Simulation summary

At the HSE06 on r²SCAN geometries level, an In atom (bonded to 5 O at 2.01 to 2.26 Å) in amorphous In-Zn oxide (In:Zn = 5:1) (defect-free, quenched sample 5) (remark: such values missed their lab check, which had only other elements; a learned potential made the glass; the sign means little, as η is near 1) shows a ¹¹⁵In nuclear quadrupole coupling constant (C_Q) of 260 MHz.
According to LAK on r²SCAN geometries, an In atom (bonded to 6 O; 3.66 Å from the defect) at an O vacancy holding one H (charge -1; as H on metal; the missing O was bonded to 1 In and 2 Zn; nearest metals Zn at 1.7 Å, In at 1.9 Å, Zn at 2.0 Å, Zn at 3.1 Å and Zn at 3.4 Å) in amorphous InZnO_x (In/Zn = 1/1) (remark: such values missed their lab check, which had only other elements; a learned potential made the glass; it may ionize in a larger cell; metals trap two of the electrons, and in HSE06 such forms are almost never as stable as charge +1) has a ¹¹⁵In nuclear quadrupole coupling constant (C_Q) of -215 MHz.
According to r2SCAN, an In atom (neighbours O at 2.08, 2.09, 2.13, 2.21, 2.21 and 2.64 Å; nearest metal Ga at 3.25 Å; 2.59 Å from the defect) at interstitial H (charge +1; as a hydroxyl; nearest metals Ga at 2.2 Å, In at 2.6 Å, In at 2.6 Å, In at 2.7 Å and In at 2.7 Å) in amorphous In-Ga oxide (In:Ga = 3:1) (remark: such values missed their lab check, which had only other elements; a learned potential made the glass) has a ¹¹⁵In nuclear quadrupole coupling constant (C_Q) of -135 MHz and a quadrupolar asymmetry parameter η$_{Q}$ of 0.53.
At the r2SCAN level, an In atom (bonded to 5 O; 3.99 Å from the defect) at interstitial H (charge -1; as H on metal; nearest metals Zn at 1.6 Å, Zn at 2.2 Å, Zn at 2.7 Å, In at 2.8 Å and Zn at 3.0 Å) in amorphous InZnO_x (In/Zn = 2/1) (remark: such values missed their lab check, which had only other elements; a learned potential made the glass; usually not the lowest form at this charge; includes a lasting rearrangement of the glass) shows a ¹¹⁵In nuclear quadrupole coupling constant (C_Q) of -85 MHz and a quadrupolar asymmetry parameter η$_{Q}$ of 0.52.
According to r2SCAN, an In atom (bonded to 6 O; 2.58 Å from the defect) at interstitial H (charge -1; as a hydroxyl; nearest metals Zn at 2.3 Å, In at 2.6 Å, In at 2.6 Å, Zn at 2.9 Å and In at 3.0 Å) in amorphous oxide with a metal composition of In:Ga:Zn = 4:1:1 (remark: such values missed their lab check, which had only other elements; a learned potential made the glass; it may ionize in a larger cell; metals trap two of the electrons, and in HSE06 such forms are almost never as stable as charge +1) has a ¹¹⁵In nuclear quadrupole coupling constant (C_Q) of -155 MHz and a quadrupolar asymmetry parameter η$_{Q}$ of 0.47.
According to r2SCAN, an In atom (bonded to 6 O at 2.10 to 2.37 Å) in amorphous oxide with a metal composition of In:Ga:Zn = 3:2:1 (defect-free, quenched sample 3) (remark: such values missed their lab check, which had only other elements; a learned potential made the glass) has a ¹¹⁵In nuclear quadrupole coupling constant (C_Q) of 150 MHz and a quadrupolar asymmetry parameter η$_{Q}$ of 0.68.
At the HSE06 on r²SCAN geometries level, an In atom (bonded to 5 O; to 6 O without the defect; 2.26 Å from the defect) at an O vacancy (charge +2; the missing O was bonded to 1 In and 3 Zn; nearest metals Zn at 2.2 Å, In at 2.3 Å, Zn at 2.3 Å, Zn at 2.5 Å and Zn at 3.3 Å) in amorphous InZnO_x (In/Zn = 1/5) (remark: such values missed their lab check, which had only other elements; a learned potential made the glass) shows a ¹¹⁵In nuclear quadrupole coupling constant (C_Q) of 317 MHz.
According to LAK on r²SCAN geometries, an In atom (bonded to 5 O and 1 H; to 6 O without the defect; 2.06 Å from the defect) at interstitial H (charge -1; as H on metal; nearest metals In at 1.8 Å, In at 2.1 Å, Ga at 2.7 Å, Ga at 2.8 Å and In at 3.2 Å) in amorphous oxide with a metal composition of In:Ga:Zn = 2:3:1 (remark: such values missed their lab check, which had only other elements; a learned potential made the glass; the structure isn't a minimum in HSE06; usually not the lowest form at this charge; includes a lasting rearrangement of the glass) has a ¹¹⁵In nuclear quadrupole coupling constant (C_Q) of 188 MHz.
According to LAK on r²SCAN geometries, an In atom (bonded to 6 O; 3.88 Å from the defect) at an O vacancy holding two H (charge +2; as one H on metal and a hydroxyl; the missing O was bonded to 2 Ga and 1 Zn; nearest metals Ga at 1.8 Å, Zn at 1.9 Å, Ga at 2.8 Å, Ga at 3.2 Å and In at 3.5 Å) in amorphous oxide with a metal composition of In:Ga:Zn = 10:1:1 (remark: such values missed their lab check, which had only other elements; a learned potential made the glass) has a ¹¹⁵In nuclear quadrupole coupling constant (C_Q) of -154 MHz.
According to HSE06 on r²SCAN geometries, an In atom (bonded to 6 O; 3.45 Å from the defect) at an O vacancy (charge +2; the missing O was bonded to 3 In and 1 Zn; nearest metals In at 2.2 Å, In at 2.4 Å, Zn at 2.7 Å, In at 2.7 Å and Zn at 2.9 Å) in amorphous oxide with a metal composition of In:Ga:Zn = 3:1:1 (remark: such values missed their lab check, which had only other elements; a learned potential made the glass) has a ¹¹⁵In nuclear quadrupole coupling constant (C_Q) of -129 MHz.
According to r2SCAN, an In atom (bonded to 6 O; 3.99 Å from the defect) at interstitial H (charge -1; as H on metal; nearest metals Zn at 1.6 Å, Zn at 1.7 Å, Zn at 2.7 Å, In at 2.9 Å and Zn at 3.2 Å) in amorphous InZnO_x (In/Zn = 1/3) (remark: such values missed their lab check, which had only other elements; a learned potential made the glass; usually not the lowest form at this charge; includes a lasting rearrangement of the glass) has a ¹¹⁵In nuclear quadrupole coupling constant (C_Q) of -202 MHz and a quadrupolar asymmetry parameter η$_{Q}$ of 0.76.
At the HSE06 on r²SCAN geometries level, an In atom (bonded to 5 O; 2.19 Å from the defect) at an O vacancy holding one H (charge -1; as H on metal; the missing O was bonded to 3 In and 1 Ga; nearest metals Ga at 1.8 Å, In at 2.2 Å, In at 2.4 Å, In at 2.7 Å and Ga at 2.8 Å) in amorphous InGaO_x (In/Ga = 1/2) (remark: such values missed their lab check, which had only other elements; a learned potential made the glass; metals trap two of the electrons, and in HSE06 such forms are almost never as stable as charge +1; includes a lasting rearrangement of the glass) shows a ¹¹⁵In nuclear quadrupole coupling constant (C_Q) of 59 MHz.
According to HSE06 on r²SCAN geometries, an In atom (bonded to 5 O at 2.02 to 2.20 Å) in amorphous InGaZnO$_{4}$ quenched at 3 K/ps (defect-free, quenched sample 6) (remark: such values missed their lab check, which had only other elements; a learned potential made the glass; the sign means little, as η is near 1) has a ¹¹⁵In nuclear quadrupole coupling constant (C_Q) of 90 MHz.
According to LAK on r²SCAN geometries, an In atom (bonded to 5 O; 3.40 Å from the defect) at an O vacancy (charge +2; the missing O was bonded to 2 In and 1 Ga; nearest metals In at 2.3 Å, In at 2.4 Å, Ga at 3.3 Å, In at 3.4 Å and In at 3.6 Å) in amorphous In-Ga oxide (In:Ga = 1:1) (remark: such values missed their lab check, which had only other elements; a learned potential made the glass) has a ¹¹⁵In nuclear quadrupole coupling constant (C_Q) of 91 MHz.
According to r2SCAN, an In atom (bonded to 5 O at 2.09 to 2.33 Å) in amorphous InGaO_x (In/Ga = 2/1) (defect-free, quenched sample 4) (remark: such values missed their lab check, which had only other elements; a learned potential made the glass) has a ¹¹⁵In nuclear quadrupole coupling constant (C_Q) of 391 MHz and a quadrupolar asymmetry parameter η$_{Q}$ of 0.26.
According to HSE06 on r²SCAN geometries, an In atom (bonded to 5 O; 3.70 Å from the defect) at interstitial H (charge +1; as a hydroxyl; nearest metals In at 2.5 Å, In at 2.6 Å, In at 2.6 Å, In at 3.0 Å and In at 3.4 Å) in amorphous form of In$_{2}$O$_{3}$ (remark: such values missed their lab check, which had only other elements; a learned potential made the glass) has a ¹¹⁵In nuclear quadrupole coupling constant (C_Q) of 156 MHz.